DFT results

PET-OMAD-S+D3(BJ) (machine-learned potential) gives Cu4Mg2SiGeSe4S4 in Amm2 a heat of formation of -0.59 eV/atom. PET-OMat-S (machine-learned potential) gives In1 Sc1 Se3 Zn1 in P2<sub>1</sub>/m a heat of formation of -0.99 eV/atom. OFR2 gives Ba3 Ge4 In2 in C2/m (remark: doubtful: it includes the strain energy of another functional's geometry) a heat of formation of -0.58 eV/atom. BEEF-vdW predicts that As2 Bi1 La6 P2 Sb1 in C2/m (remark: doubtful: it includes the strain energy of another functional's geometry) has a heat of formation of -1.38 eV/atom. r²SCAN+D3(BJ)+SOC predicts that WMo4Rh5 in P4/mmm (remark: doubtful: it includes the strain energy of another functional's geometry) has a heat of formation of -0.17 eV/atom. PBEsol gives Na3LiPo4Se4S4 in C222 a heat of formation of -0.52 eV/atom. PBEsol gives Al2 La3 Sn2 in Immm a heat of formation of -0.66 eV/atom. PBEsol predicts that Sr4MgZn3 in I4/mmm has a heat of formation of -0.10 eV/atom. MACE-MPA-0 (machine-learned potential) predicts that N1 Nb1 O1 in C2/m has a heat of formation of -1.73 eV/atom. PET-OMat-S (machine-learned potential) predicts that Ir4 Ni1 Pt3 Rh6 in P1 has a heat of formation of 0.00 eV/atom. r2SCAN gives TiVCrMn in P4mm a heat of formation of 0.02 eV/atom. MACE-MPA-0 (machine-learned potential) predicts that Ag9Cu in P4/mmm has a heat of formation of 0.02 eV/atom. HSE06 gives N4 Ti1 V1 Zr1 in Cmc2<sub>1</sub> a heat of formation of -1.41 eV/atom. PBEsol predicts that Bi3 F16 Fe2 Sb1 in Cm has a heat of formation of -2.22 eV/atom. SG4 predicts that As1 Au3 K1 Na2 P1 in R3m has a heat of formation of -0.37 eV/atom. LDA predicts that a sheet of Ni2Se3S in C2/m (1 layer) (remark: doubtful: it includes the strain energy of another functional's geometry) has a heat of formation of -0.19 eV/atom. PBEsol predicts that In4BiSb3O8 in R-3m has a heat of formation of -1.24 eV/atom. HSE06 predicts that C1 Hf1 N2 Ti3 in P1 (remark: doubtful: it includes the strain energy of another functional's geometry) has a heat of formation of -1.36 eV/atom. r2SCAN gives Al3 Ni1 Pd1 Pt1 Zr3 in P-6 a heat of formation of -0.88 eV/atom. LDA gives O8 Rb1 in P-1 (remark: doubtful: it includes the strain energy of another functional's geometry) a heat of formation of -0.71 eV/atom. SevenNet-0 (machine-learned potential) predicts that Ge3 Pt4 Si1 Ta4 in Pm (remark: doubtful: it relaxed to a cell whose proportions differ from the given one's by over 8%) has a heat of formation of -0.56 eV/atom. r2SCAN gives Al8 Au4 Ca1 in I4/mmm a heat of formation of -0.33 eV/atom. r2SCAN predicts that Ba1 Pb3 S1 Se3 in I4/mmm has a heat of formation of -1.07 eV/atom. r²SCAN+rVV10 gives Mg2 Ni1 Y1 in Cmcm (remark: doubtful: it includes the strain energy of another functional's geometry) a heat of formation of -0.20 eV/atom. r2SCAN predicts that Ga3 Nb1 Ti4 in I4/mmm has a heat of formation of -0.46 eV/atom. HSE06 gives FeIrCo4 in Pmmm (remark: not the ground state; doubtful: it includes the strain energy of another functional's geometry) a heat of formation of -0.08 eV/atom. HSE06 gives Ca2 Cd1 Sb2 in Cmc2<sub>1</sub> a heat of formation of -0.91 eV/atom. HSE06 predicts that Br3 Cl1 Cs2 Mg1 in Immm has a heat of formation of -1.94 eV/atom. SCAN gives Bi2 O2 Sr5 in P4/mmm a heat of formation of -1.91 eV/atom. r2SCAN predicts that Se1 Te5 Zn6 in I222 has a heat of formation of -0.44 eV/atom. HSE06 predicts that As1 Pd1 Rh1 in P4/nmm (remark: doubtful: it includes the strain energy of another functional's geometry) has a heat of formation of -0.69 eV/atom. MACE-MPA-0 (machine-learned potential) predicts that a nanosheet of Se1 Te1 Zr1 in P2<sub>1</sub>/m (1 layer) (remark: doubtful: it includes the strain energy of another functional's geometry) has a heat of formation of -1.13 eV/atom.